First-principles data

## hydrogen-passivated silicon (001) 2×1 surface at +3.0% strain parallel to the surface, reaction SiH4(g) + H* → SiH3* + H2(g) (exchange with a surface group; the molecule's Si atom gives one of its own H atoms to the leaving group, and takes the surface's) at a surface Si atom, in-plane supercell area 2.51 nm²
RPBE//r2SCAN+rVV10 results
remark: not checked against measurements
activation energy with respect to the adsorbed reactant: 2.34 eV
saddle-point energy relative to the separated reactants: 2.50 eV
barrier for the back reaction of the adsorbed products: 2.49 eV
E_a,overall incl. desorption (largest energy increase from any state to a later one): 2.50 eV

## α-cristobalite SiO₂(101) with 4.9 single Si-OH groups per nm², reaction O-SiMe3* + ZnEt2 → O-ZnEt* + SiMe3Et (inhibitor's displacement; following O-H* + SiMe3(NMe2) → O-SiMe3* + HNMe2; the grafted Si is bonded to one O of the surface), in-plane supercell area 1.63 nm²
HSE06-D3(BJ)//r2SCAN+rVV10 results
remark: not checked against measurements
activation energy with respect to the adsorbed reactant: 2.05 eV
saddle-point energy relative to the separated reactants: 1.30 eV
barrier for the back reaction of the adsorbed products: 1.78 eV
E_a,overall incl. desorption (largest energy increase from any state to a later one): 2.05 eV